First-principles data

Within optB88-vdW, AuTlI$_6$ (C2/m, monoclinic) is found to have a conduction-band effective mass of 0.31 m₀. Cd4Te3Se (P-43m) was studied in r2SCAN, where its conduction-band effective mass equals 0.09 m₀. A 2D sheet of ZrHfS$_2$Se$_2$ (C2/m, monoclinic) (2-layer stack) was studied in HSE06+D3(BJ) (remark: doubtful: the result may have an error that comes from the set-up or the analysis), where its conduction-band effective mass equals 0.44 m₀. Within LDA, Zr$_2$Hf$_3$S$_5$Se$_5$ (Cm, monoclinic) (remark: doubtful) is found to have a conduction-band effective mass of 0.51 m₀. Within PBEsol, In$_5$LiS$_4$Se$_4$ (P$\bar{4}$2m, tetragonal) is found to have a conduction-band effective mass of 0.14 m₀. A 2D sheet of CdI$_2$ (cadmium(II) iodide) (R$\bar{3}$m, rhombohedral) (2-layer stack) was studied in r2SCAN+D3(BJ)-ATM, where its conduction-band effective mass equals 0.46 m₀. SbAs$_3$Se$_6$ (Pmc2$_1$, orthorhombic) was studied in rev-vdW-DF2, where its conduction-band effective mass equals 0.26 m₀. Within r2SCAN, NbNO (C2/m) is found to have a conduction-band effective mass of 1.08 m₀.